Simulation summary

Sr4BaO5 (C2/m) / r²SCAN shifted to the HSE06 gap / onset of direct absorption at 1 per μm 4.47 eV / calculated onset above band gap 0.06 eV / onset of direct absorption at 10 per μm 5.03 eV / direct absorption at 589 nm 0.00 per μm / efficiency of an ideal solar cell 0.5 μm thick by direct absorption 0.0 %
ReHfNa2O6 (I4/m) / r²SCAN / permittivity at 633 nm (ε1) 2.3 / permittivity at 633 nm (ε2) 0.15
MoVCrO6 (P4_2nm) / r²SCAN+U / electrons per atom (filled shells, Cr 3d) 4.0 / band centre from the valence band top (filled shells, Cr 3d) -2.47 eV / electrons per atom (filled shells, V 3d) 2.9 / band centre from the valence band top (filled shells, V 3d) -3.19 eV / electrons per atom (filled shells, Mo 4d) 3.4 / band centre from the valence band top (filled shells, Mo 4d) -4.40 eV
ReP2H8Br6 (Fm-3m) / r²SCAN+rVV10 / electrons per atom (filled shells, Br 4p) 5.4 / band centre from the valence band top (filled shells, Br 4p) -2.02 eV